Calculated properties

1. CoPt<sub>7</sub> (space group Fm-3m, cubic): HISS spin polarization ratio near the Fermi energy -32.58 %, maximum local spin moment 2.549 μB
2. CaLa<sub>2</sub>RhO<sub>6</sub> (space group R-3, rhombohedral): OFR2 spin polarization ratio near the Fermi energy -92.34 %, maximum local spin moment 0.605 μB
3. Ni<sub>5</sub>AuIn<sub>2</sub> (space group I4/mmm, tetragonal): optB88-vdW (remark: doubtful) spin polarization ratio near the Fermi energy -16.31 %
4. Rh<sub>4</sub>Co<sub>4</sub>Hg<sub>4</sub>Al<sub>3</sub>Ga (space group P-43m, cubic): GGA-PBEsol spin polarization ratio near the Fermi energy -17.83 %, maximum local spin moment 0.236 μB
5. TiScBr<sub>6</sub> (space group R-3, rhombohedral): r²SCAN spin polarization ratio near the Fermi energy 100 %, maximum local spin moment 0.932 μB
6. TbTeF (space group P4/nmm, tetragonal): MS-B86bl spin polarization ratio near the Fermi energy -95.68 %, maximum local spin moment 5.746 μB
7. BaMoWO<sub>6</sub> (space group P-31m, trigonal): GGA-PBEsol (remark: doubtful: a missing or small moment may come from starting with too little spin, or none) spin polarization ratio near the Fermi energy 23.88 %
8. NiAgPd<sub>2</sub>Au<sub>2</sub> (space group P3m1, trigonal): WC (remark: doubtful) spin polarization ratio near the Fermi energy -45.29 %
9. CrPd<sub>9</sub>Au<sub>2</sub> (space group I4/mmm, tetragonal), I4/mmm order with 67% unlike pairs: mBEEF spin polarization ratio near the Fermi energy 25.51 %
10. CoCuAs (space group P4/nmm): HSE06 spin polarization ratio near the Fermi energy 35.33 %, maximum local spin moment 1.822 μB
11. Mn<sub>5</sub>Pt<sub>4</sub>Au (space group P4/mmm, tetragonal): GGA-PBEsol (remark: not the ground state; doubtful) spin polarization ratio near the Fermi energy -25.68 %
12. Pd<sub>3</sub>Co<sub>2</sub>In<sub>2</sub> (space group C2/m, monoclinic), +3% biaxial strain in the (100) plane, other dimensions held: MVS spin polarization ratio near the Fermi energy -59.03 %, maximum local spin moment 2.039 μB
13. Hf<sub>3</sub>FeIr<sub>2</sub> (space group P4/mmm, tetragonal), +2.4% biaxial strain in the (001) plane: r²SCAN+rVV10 spin polarization ratio near the Fermi energy 22.07 %, maximum local spin moment 1.578 μB
14. Ni<sub>2</sub>MoTe<sub>6</sub> (space group C2/m, monoclinic): r²SCAN+rVV10 (remark: not the ground state) spin polarization ratio near the Fermi energy 30.46 %
15. Na2ScTiSe4 (space group P2/m): optPBE-vdW spin polarization ratio near the Fermi energy 96.29 %, maximum local spin moment 0.801 μB
16. Cs<sub>2</sub>KVBr<sub>6</sub> (space group Fm-3m, cubic), spins ferromagnetic: r²SCAN spin polarization ratio near the Fermi energy 99.96 %, maximum local spin moment 1.963 μB
17. CoPtPd2 (space group I-4m2), on the lattice of CoPtNi2: r²SCAN spin polarization ratio near the Fermi energy -44.12 %, maximum local spin moment 2.068 μB
18. Hf<sub>2</sub>TaVS<sub>8</sub> (space group P3m1, trigonal), on the lattice of Hf2TaZrS8: rVV10 spin polarization ratio near the Fermi energy 50.82 %, maximum local spin moment 1.210 μB
19. hexagonal Mn<sub>3</sub>Ge, -0.75% uniaxial strain along [0001]: r²SCAN (remark: doubtful) spin polarization ratio near the Fermi energy -28.69 %
20. Mn<sub>2</sub>NiMoO<sub>6</sub> (space group R3, rhombohedral), at 8 GPa: r²SCAN (remark: doubtful: the average over energy may be far from the value at the Fermi level itself, and can even change the other way) spin polarization ratio near the Fermi energy -86.86 %
21. Rh<sub>2</sub>NiAg<sub>3</sub> (space group C2/m, monoclinic): r²SCAN spin polarization ratio near the Fermi energy -52.27 %, maximum local spin moment 0.969 μB
22. Cs2KVI6 (space group Fm-3m): r²SCAN spin polarization ratio near the Fermi energy 98.58 %, maximum local spin moment 2.046 μB
23. NbMoTi<sub>2</sub>O<sub>8</sub> (space group C222, orthorhombic), -3% biaxial strain in the (001) plane: r²SCAN spin polarization ratio near the Fermi energy 74.82 %, maximum local spin moment 2.149 μB, strain energy 12.26 meV atom⁻¹, half-trace of the in-plane stress tensor (compression negative) -5.157 GPa
24. Co<sub>3</sub>Sn<sub>2</sub>Sb (space group P4/mmm, tetragonal): LDA spin polarization ratio near the Fermi energy -50.64 %, maximum local spin moment 0.539 μB
25. HfFe<sub>2</sub>Al (space group Pm-3m, cubic): GGA-PBEsol (remark: doubtful) spin polarization ratio near the Fermi energy -16.31 %
26. SrCu<sub>2</sub>AsF<sub>8</sub> (space group P-1, triclinic): TM spin polarization ratio near the Fermi energy -99.90 %, maximum local spin moment 0.420 μB
27. HfTiV<sub>2</sub>Pd<sub>12</sub> (space group I4/mmm, tetragonal): r²SCAN (remark: doubtful: the average over energy may be far from the value at the Fermi level itself, and can even change the other way) spin polarization ratio near the Fermi energy 62.55 %
28. CsMnF<sub>6</sub> (space group R-3m, rhombohedral), on the lattice of CsReF6: mTASK spin polarization ratio near the Fermi energy 100 %, maximum local spin moment 2.402 μB
29. Ba2CoB2O6 (space group R-3m): optB88-vdW spin polarization ratio near the Fermi energy -99.84 %, maximum local spin moment 2.589 μB
30. CdCr2VO6 (space group R3), R3 order with 100% unlike pairs: r²SCAN spin polarization ratio near the Fermi energy 100 %, maximum local spin moment 2.606 μB
31. CmPt2 (space group Fd-3m), +1% uniaxial strain along [111]: GGA-PBEsol (remark: doubtful) spin polarization ratio near the Fermi energy -5.18 %
32. Eu2Zn7Al (space group P-4m2), +1% uniaxial strain along [110]: r²SCAN spin polarization ratio near the Fermi energy 47.56 %, maximum local spin moment 6.840 μB, strain energy 0.299 meV atom⁻¹, uniaxial stress (tension positive) 0.578 GPa